Simulation summary

DFT (LDA) gives AlHgSCl in No. 156 an E<sub>form</sub> of -0.96 eV/atom. DFT-r2SCAN gives CGe<sub>3</sub>Si<sub>8</sub> in No. 156 a crystal density of 3.295 g/cm3, a mean NN distance of 2.256 angstrom, a lattice parameter along the a axis of 3.778 angstrom, a unit cell dimension c of 18.54 angstrom and an average of the 4 shortest interatomic distances from the C site of 2.164 angstrom. r²SCAN+rVV10 gives BaSrGe4P4 in P2/m an E<sub>form</sub> of -0.46 eV/atom. DFT (LDA) gives Cd2MgSeTe2 in Imm2 a transverse wave speed c<sub>T</sub> in a polycrystalline solid of 1.682 km s⁻¹ and a θ<sub>D</sub> from elastic constants of 180.8 K.